DFT results

Q: What does HSE06 give for Nb$_{2}$VW (P4/mmm) (remark: not the ground state; doubtful)?
A: The density of states within about 0.4 eV of the Fermi energy is 1.051 states/eV per atom.

Task: estimate the r²SCAN result for Rh$_{2}$Pd (I4/mmm).
Answer: density of states within about 0.4 eV of the Fermi energy 1.579 states/eV per atom